Simulation summary

Q: What does LAK with a full core hole on r2SCAN geometries give for the O atom (of those within 4 Å) whose 1s level changes most at an O vacancy (charge +2) in amorphous In-Ga oxide (In:Ga = 2:1) (remark: such values missed their lab check; a learned potential made the glass; some sites aren't minima in HSE06; some sites include a lasting rearrangement of the glass)?
A: The standard deviation (1σ) of the O K-edge absorption centroid shift over 35 sites is 0.32 eV, the change in centroid energy of an atom's O K-edge absorption on introducing the defect, averaged over the 11 sites with a first coordination shell of 2 In and 1 Ga is -0.12 eV, the change in centroid energy of an atom's O K-edge absorption on introducing the defect, averaged over the 7 sites with a first coordination shell of 2 In and 2 Ga is -0.14 eV, the shift of the O K-edge absorption centroid relative to the same atom without the defect, mean over the 5 sites bonded to 3 In is -0.05 eV, the change in centroid energy of an atom's O K-edge absorption on introducing the defect, averaged over the 6 sites with a first coordination shell of 3 In and 1 Ga is -0.34 eV and the change in centroid energy of an atom's O K-edge absorption on introducing the defect, averaged over the 4 sites with a first coordination shell of 1 In and 2 Ga is 0.10 eV.